Relaxed structures from a DFT study of amorphous Al2La; melt-quenched

They can include metastable forms, forms that only their symmetry keeps from distorting, and reference structures, such as a clean host or a free molecule. Many lattices were held, and may come from another functional. Learned potentials proposed many of the starting structures, and made any amorphous part.

A cell of the glass (94 Al and 47 La atoms), relaxed in PBEsol with its volume free:
141
Lattice="14.9883 0 0 0 14.9883 0 0 0 14.9883" pbc="T T T"
Al 5.387 7.03 0.224
Al 2.055 9.574 0.201
Al 8.335 11.096 0.162
La 13.348 8.828 0.313
La 3.498 4.254 0.442
Al 11.016 14.729 0.472
Al 4.752 9.79 0.637
La 10.467 4.972 0.786
Al 0.74 6.328 0.826
La 1.339 0.319 1.138
Al 0.492 3.496 1.16
Al 7.198 4.56 1.199
Al 10.616 10.259 1.291
Al 13.425 5.313 1.545
La 13.273 12.731 1.554
La 5.206 14.917 1.597
La 8.71 1.66 1.683
Al 6.251 11.899 1.784
La 7.543 8.667 1.854
La 12.749 1.78 2.282
La 2.8 12.192 2.335
Al 0.378 10.253 2.419
La 3.116 7.823 2.526
La 9.467 12.939 2.499
Al 11.193 7.679 2.569
Al 2.694 2.611 2.753
Al 5.764 6.026 2.866
Al 12.37 10.028 3.286
Al 5.013 10.123 3.469
La 5.601 2.658 3.591
Al 10.534 3.273 3.74
La 8.846 5.791 3.781
Al 0.547 1.729 3.898
La 0.548 4.797 3.896
La 14.393 7.651 3.91
Al 0.142 14.182 3.928
Al 12.195 5.265 4.03
Al 9.584 9.515 4.003
Al 3.014 0.167 4.086
Al 7.48 10.986 4.098
Al 10.354 0.615 4.394
Al 7.582 0.364 4.542
Al 12.396 13.962 4.532
La 3.295 5.607 4.623
Al 8.343 2.916 5.065
La 5.439 12.99 5.095
Al 11.029 11.422 5.249
Al 2.676 2.588 5.332
La 14.211 11.599 5.336
Al 6.372 4.98 5.445
La 6.646 8.193 5.372
Al 8.709 13.069 5.426
La 13.048 2.163 5.631
La 2.593 9.808 5.657
Al 2.072 13.196 5.854
La 11.364 8.09 6.037
Al 13.665 5.506 6.339
Al 1.211 0.785 6.478
Al 1.07 6.901 6.58
Al 4.514 3.669 6.666
Al 9.736 1.401 6.891
Al 13.975 14.458 6.948
La 10.645 4.327 6.955
Al 14.549 9.06 7.008
Al 7.897 5.946 7.369
Al 7.829 14.533 7.413
Al 5.4 10.184 7.547
La 8.639 10.871 7.543
La 11.073 13.66 7.46
La 4.425 6.807 7.582
La 4.219 0.506 7.7
Al 12.268 10.553 7.73
Al 3.595 12.159 7.75
La 7.127 2.659 7.92
La 1.445 4.089 7.896
Al 1.053 11.233 7.939
Al 6.147 12.761 8.155
Al 12.039 1.59 8.399
Al 13.366 3.889 8.471
Al 14.751 1.581 8.634
Al 10.076 6.802 8.734
Al 13.798 12.428 8.688
La 13.224 6.987 9.137
Al 4.23 3.627 9.193
Al 1.565 7.215 9.236
La 1.484 14.037 9.325
Al 10.833 9.203 9.445
Al 6.179 5.208 9.508
La 7.164 8.121 9.516
Al 14.943 9.413 9.602
Al 8.723 4.717 9.89
Al 13.179 14.747 9.941
La 3.167 9.97 10.056
Al 11.418 4.71 10.204
Al 6.339 11.012 10.165
Al 4.435 12.849 10.219
La 9.966 1.739 10.68
Al 0.406 5.332 10.804
Al 8.867 10.355 10.759
La 7.431 14.096 10.76
La 11.452 12.186 10.906
La 2.145 2.526 11.119
Al 0.128 11.529 11.06
La 13.602 2.647 11.458
La 3.829 6.131 11.49
La 5.987 2.67 11.584
Al 12.814 9.246 11.583
Al 3.874 14.923 11.59
Al 7.185 5.961 11.841
La 10.096 7.168 11.931
La 0.762 8.361 12.402
Al 12.398 14.675 12.547
Al 11.028 4.148 12.738
Al 8.721 11.99 12.746
La 0.562 14.149 12.698
Al 9.873 14.361 12.811
Al 2.37 11.414 12.866
La 7.052 8.984 13.032
Al 3.864 9.108 13.014
La 13.181 6.294 13.142
Al 10.609 9.998 13.194
Al 8.13 1.23 13.314
Al 1.18 4.993 13.32
Al 13.412 11.535 13.291
La 5.563 11.866 13.329
Al 8.444 3.872 13.482
Al 5.782 14.961 13.46
Al 5.835 4.852 13.709
Al 3.49 1.393 13.885
Al 0.805 2.364 13.852
Al 10.936 1.871 13.995
Al 3.344 13.669 14.312
Al 2.847 7.086 14.398
Al 10.924 12.33 14.409
Al 13.573 0.736 14.548
Al 13.133 3.478 14.521
Al 8.021 6.455 14.474
Al 6.122 2.385 14.814
Al 7.908 13.849 14.837
Al 10.203 8.01 14.945
Al 0.578 11.685 14.872

A cell of the glass (94 Al and 47 La atoms), relaxed in PBEsol with its volume free:
141
Lattice="14.9556 0 0 0 14.9556 0 0 0 14.9556" pbc="T T T"
Al 8.304 5.861 0.097
La 2.599 5.048 0.441
Al 12.494 7.257 0.399
Al 11.621 9.938 0.375
Al 6.824 0.249 0.485
La 12.154 0.29 0.633
La 9.026 2.709 0.768
La 0.619 2.614 1.017
Al 11.149 5.097 0.965
La 3.422 13.13 1.099
Al 14.099 5.244 1.226
Al 0.355 14.404 1.186
La 4.57 2.168 1.333
Al 9.141 14.422 1.399
Al 14.95 7.725 1.498
Al 2.664 8.09 1.46
La 5.537 6.862 1.607
La 5.144 10.259 1.578
La 13.267 12.193 1.882
La 9.354 11.391 2.091
Al 12.43 3.147 2.23
La 9.76 7.796 2.179
Al 6.726 13.236 2.245
Al 12.884 9.111 2.521
La 1.062 10.474 2.498
Al 2.273 0.542 2.728
La 6.969 4.369 2.743
Al 7.144 1.071 3.028
Al 10.44 1.375 3.264
Al 12.545 6.284 3.267
Al 10.173 4.788 3.399
Al 11.182 13.854 3.402
Al 3.998 4.848 3.558
Al 4.744 14.527 3.643
Al 0.943 13.472 3.737
Al 2.144 2.901 3.799
La 1.03 5.902 3.794
Al 6.798 8.38 3.951
La 14.18 1.306 4.158
Al 3.336 12.027 4.301
Al 8.575 14.059 4.399
Al 5.028 2.478 4.523
Al 8.222 6.294 4.727
La 3.704 8.739 4.672
Al 13.557 10.544 4.681
Al 11.609 8.576 4.814
La 6.709 11.382 4.771
Al 11.571 3.144 4.933
Al 13.351 13.306 4.943
La 8.359 2.903 5.163
Al 0.656 8.91 5.41
La 10.611 11.531 5.388
Al 8.972 8.813 5.461
Al 13.764 4.537 5.56
Al 13.684 7.098 5.628
Al 6.326 0.414 5.776
La 2.683 0.494 5.985
Al 3.239 3.737 6.113
Al 4.765 13.309 6.153
La 5.472 5.735 6.29
La 10.994 0.243 6.432
Al 0.77 2.998 6.481
La 10.752 5.934 6.473
La 0.841 11.98 6.51
Al 6.241 8.985 6.699
Al 5.622 2.743 7.32
La 1.418 6.214 7.268
Al 12.682 2.9 7.354
Al 8.02 7.125 7.413
Al 12.798 12.662 7.442
La 13.184 9.385 7.524
Al 7.977 1.237 7.716
Al 7.913 4.39 7.843
Al 3.915 8.082 7.757
La 7.505 13.122 7.756
Al 1.574 9.231 7.992
Al 10.066 2.924 8.067
La 4.314 11.122 8.14
La 14.608 0.424 8.31
Al 13.418 6.201 8.273
Al 10.348 12.596 8.295
La 8.769 9.816 8.638
Al 14.753 3.817 8.92
Al 2.249 13.509 8.865
La 5.138 14.927 8.9
Al 11.172 7.58 9.205
Al 9.712 0.037 9.352
La 3.055 3.299 9.496
Al 6.036 8.324 9.465
Al 6 4.469 9.611
Al 11.392 4.928 9.554
Al 4.084 6.231 9.581
Al 14.095 12.001 9.623
Al 11.648 10.918 9.767
Al 1.551 11.159 9.762
Al 12.144 13.778 10.01
Al 1.143 6.016 10.349
La 8.568 6.301 10.328
La 12.118 2.055 10.401
La 14.019 8.659 10.409
Al 2.284 0.432 10.568
La 7.922 2.171 10.765
Al 6.074 11.333 10.769
La 3.099 8.823 11.005
Al 0.241 2.182 11.054
Al 13.733 4.969 11.209
La 9.141 12.451 11.307
Al 10.427 9.14 11.366
Al 4.643 1.327 11.615
Al 7.657 9.403 11.818
Al 6.512 14.316 11.769
La 14.654 14.138 12.03
La 3.433 12.664 12.068
Al 3.058 5.855 12.16
La 6.055 6.564 12.341
Al 0.748 10.621 12.301
Al 11.335 14.645 12.482
Al 1.214 4.068 12.614
La 12.613 11.567 12.735
La 11.065 5.434 12.835
Al 10.368 2.208 13.032
Al 4.045 3.495 13.015
Al 8.156 4.236 12.98
Al 12.284 8.489 13.114
Al 5.198 9.827 13.196
Al 9.134 7.67 13.304
La 0.269 7.104 13.37
Al 8.678 0.097 13.457
La 1.919 1.074 13.622
Al 6.5 2.073 13.561
Al 9.558 10.341 13.807
La 13.305 3.113 13.868
Al 4.821 14.802 13.862
Al 3.692 7.721 14.027
La 6.993 12.287 14.162
Al 2.559 10.169 14.318
Al 10.246 12.914 14.363
Al 0.69 12.276 14.45
Al 6.005 4.442 14.678
Al 7.352 8.98 14.741
Al 14.287 9.841 14.804

A cell of the glass (94 Al and 47 La atoms), relaxed in PBEsol with its volume free:
141
Lattice="14.9919 0 0 0 14.9919 0 0 0 14.9919" pbc="T T T"
La 2.188 2.798 0.016
Al 9.088 8.383 0.24
La 4.961 11.397 0.178
Al 3.856 14.632 0.28
Al 11.727 12.058 0.367
Al 13.914 13.719 0.386
Al 13.734 3.971 0.622
La 10.474 5.627 0.669
La 7.318 0.089 0.832
La 0.328 8.702 0.848
La 11.481 1.315 0.932
La 1.877 11.944 0.877
La 12.013 9.029 0.962
Al 4.664 4.755 1.156
La 1.767 6.051 1.284
La 6.164 7.72 1.387
Al 0.762 0.052 1.745
Al 4.96 2.037 1.741
La 8.277 11.112 1.653
Al 13.55 6.261 1.903
Al 9.423 3.195 2.4
Al 3.197 9.034 2.418
Al 9.446 7.879 2.78
Al 11.936 4.038 2.923
Al 2.588 1.256 3.002
Al 3.131 3.771 3.041
La 10.729 13.154 3.024
La 13.913 11.607 3.051
Al 13.517 14.901 3.099
La 14.888 3.009 3.327
Al 5.442 10.718 3.319
La 4.628 13.882 3.349
Al 9.085 0.859 3.5
La 6.748 4.291 3.541
Al 4.054 6.615 3.604
Al 7.739 13.518 3.603
Al 9.708 5.425 3.814
Al 10.716 9.936 3.796
Al 2.292 11.123 4.03
Al 7.579 9.261 4.065
Al 11.572 1.327 4.219
Al 4.687 1.853 4.463
La 12.262 6.946 4.741
Al 2.03 5.393 4.79
La 0.889 8.291 4.78
Al 4.106 9.079 4.942
La 1.17 13.996 4.861
Al 6.999 0.69 5.074
Al 6.246 7.25 5.118
Al 8.806 11.407 5.057
Al 12.669 13.758 5.341
Al 12.513 3.532 5.479
Al 4.432 4.411 5.463
Al 14.047 1.071 5.682
Al 14.685 5.134 5.772
Al 3.899 12.272 5.9
Al 6.42 13.196 5.893
La 9.35 3.167 5.982
La 2.091 2.492 6.127
La 9.196 7.556 6.209
Al 6.198 2.736 6.404
Al 0.224 11.205 6.404
La 11.706 10.804 6.654
La 9.429 14.034 6.681
La 6.352 10.252 6.888
Al 11.756 1.273 7.001
Al 7.011 5.173 6.99
La 3.896 6.849 7.073
Al 2.741 9.917 7.062
La 4.431 0.222 7.546
Al 11.585 5.153 7.476
Al 14.292 8.954 7.67
Al 1.915 12.897 7.692
Al 1.546 5.09 7.752
Al 14.037 6.264 8.107
Al 11.821 7.778 8.106
La 14.199 3.017 8.15
Al 4.51 3.767 8.175
Al 6.716 7.482 8.222
La 13.695 13.882 8.176
Al 4.214 11.779 8.547
Al 1.447 0.441 8.574
Al 6.767 13.297 8.571
Al 8.727 11.534 8.787
La 7.617 2.034 9.036
Al 10.689 3.154 9.047
Al 1.423 7.569 8.981
Al 10.592 0.46 9.242
Al 13.367 10.989 9.312
Al 11.035 12.625 9.294
Al 2.22 2.974 9.385
La 9.248 5.976 9.505
Al 8.144 9.114 9.654
Al 10.84 9.687 9.677
Al 5.953 5.489 9.792
La 1.386 10.564 9.797
La 4.33 8.64 9.989
Al 3.276 5.653 10.108
Al 2.853 13.415 10.142
Al 0.495 5.344 10.257
Al 5.42 14.607 10.468
Al 14.771 0.463 10.582
Al 12.54 1.971 10.6
La 12.489 5.114 10.848
La 13.671 8.212 10.812
La 5.019 2.699 11.149
Al 12.306 14.373 11.057
Al 0.057 2.951 11.17
La 5.922 11.364 11.17
La 8.636 13.983 11.231
Al 6.98 7.622 11.503
Al 9.04 10.934 11.557
Al 7.498 4.328 11.742
La 2.671 0.915 11.865
Al 2.29 4.142 12.057
La 12.141 11.379 12.135
La 0.082 12.712 12.066
La 9.974 1.832 12.249
La 10.283 8.077 12.339
La 1.585 7.299 12.429
Al 9.844 4.945 12.622
Al 2.736 10.301 12.83
Al 3.193 12.894 12.923
Al 5.043 8.823 13.03
La 4.824 5.65 13.093
Al 5.633 14.153 13.068
Al 14.861 4.666 13.18
La 14.037 1.447 13.597
Al 12.026 3.769 13.606
Al 11.961 14.205 13.571
Al 7.888 6.483 13.732
Al 7.402 9.702 13.726
Al 7.6 12.385 13.775
Al 5.086 1.688 14.057
Al 13.254 6.609 14.06
Al 9.905 10.681 14.069
Al 1.377 14.561 14.225
Al 9.721 13.604 14.646
Al 14.079 11.182 14.68
La 7.402 3.567 14.83
Al 3.283 8.484 14.856
